{"compound": "rhombohedral InGa4PSb4", "space_group": "R3m", "method": "HSE06", "ΔEf [eV atom⁻¹]": -0.21}
{"compound": "tetragonal LaPdIrGe2", "space_group": "I-4m2", "method": "HSE06", "ΔEf [eV atom⁻¹]": -0.89}